DFT results

DFT-r2SCAN predicts that In3AlP2N2 (space group Imm2) has a configurational energy (Amm2 ordering taken as zero) of -10.86 meV per atom. DFT-PBE predicts that TaNbB2 (space group P21/m) (P21/m atomic arrangement with 60% mixed pairs) (remark: doubtful: it includes the strain energy of another functional's geometry) has a configurational energy (Amm2 ordering taken as zero) of 0.381 meV per atom. revPBE+D3(BJ) predicts that In3GaP4 (space group Amm2) (C2-type ordering) has a configurational energy (Amm2 ordering taken as zero) of -0.151 meV per atom. DFT-PBE gives In4Al2B2Sb3As5 (space group Pm) (remark: doubtful: it includes the strain energy of another functional's geometry) a configurational energy (Amm2 ordering taken as zero) of 9.345 meV per atom. rigid-ion Morse (force field) gives BaSrZr2O6 (space group Fm-3m) (remark: doubtful) a configurational energy (Amm2 ordering taken as zero) of 1.758 meV per atom. LAK gives TaNb2N3 (space group Cmcm) (Cmcm atomic arrangement with 33% mixed pairs) (remark: doubtful: it includes the strain energy of another functional's geometry) a configurational energy (Amm2 ordering taken as zero) of -3.114 meV per atom. vdW-DF-cx gives ScNb2VB4 (space group P1) (P1 atomic arrangement with 59% mixed pairs) (remark: doubtful: it includes the strain energy of another functional's geometry) a configurational energy (Amm2 ordering taken as zero) of -15.87 meV per atom. PET-OMat-S (machine-learned potential) gives Ta3CN2 (space group Ima2) a configurational energy (Amm2 ordering taken as zero) of -1.884 meV per atom. DFT-PBE gives HfZr3O8 (space group C2/c) a configurational energy (Amm2 ordering taken as zero) of -0.075 meV per atom. rev-vdW-DF2 predicts that ScInN2 (space group Cmmm) has a configurational energy (Amm2 ordering taken as zero) of 5.698 meV per atom. DFT-r2SCAN gives WMoO5 (space group C2/m) (C2/m order with 86% unlike pairs) (remark: doubtful: it includes the strain energy of another functional's geometry) a configurational energy (Amm2 ordering taken as zero) of -14.14 meV per atom. DFT-r2SCAN predicts that In2Ga2P3Sb (space group Cmm2) (Ima2-type ordering) (remark: doubtful: it includes the strain energy of another functional's geometry) has a configurational energy (Amm2 ordering taken as zero) of -3.422 meV per atom. DFT-r2SCAN predicts that Nb2CN (space group Cmmm) (Cmmm-type ordering) (remark: doubtful: it includes the strain energy of another functional's geometry) has a configurational energy (Amm2 ordering taken as zero) of -9.423 meV per atom.